When GeRuO3 in Cm is calculated with DFT (r2SCAN), the formation energy is -1.40 eV atom⁻¹.
We ran DFT (r2SCAN) on Mn3PdP4(20-1) in P21/m and found that its E_surf is 1.01 J/m^2.
When Mn2GeSi in P21 (double counting: fixed, bands: pbesol, kelvin: 600) is calculated with PBEsol+DMFT at 600 K with a fixed double counting, paramagnetic, the calculated paramagnetic-phase band gap from dynamical mean-field theory is 0.0 eV, the mass enhancement m*/m from DFT+DMFT is 2.52, the Sommerfeld constant per formula unit calculated within DMFT is 37.3 mJ/(mol K²), the maximum single-axis long-lived local moment of the paramagnetic phase from DMFT is 1.19 μB and the largest DMFT instantaneous on-site magnetic moment (z component) is 2.24 μB.
We ran DFT (r2SCAN) on V4MnFe2 in I4/mmm and found that its modulus of rigidity is 82 GPa and its modulus of elasticity in tension is 199 GPa.
When CaRuSiSe5 in P1 is calculated with DFT (r2SCAN), the formation energy is -0.90 eV atom⁻¹.
When cadmium polonide (CdPo) in F-43m is calculated with G₀W₀@HSE06 with spin-orbit coupling, the signed inversion gap at the G0W0 level (negative when bands are inverted) is -0.63 eV and the energy margin of the class assignment at the G0W0 level is 0.63 eV.
We ran r2SCAN+rVV10 on RhOSe in Pnma and found that its total magnetic moment per atom is 0.00 μ_B/atom.
When AuGaSiO5 in P1 is calculated with DFT (r2SCAN), the ρ is 5.76 g/cm^3, the decomposition energy (negative if stable) is 72 meV per atom, the cohesive energy per atom is 4.90 eV atom⁻¹ and the DOS at E_F is 0.10 per eV per atom.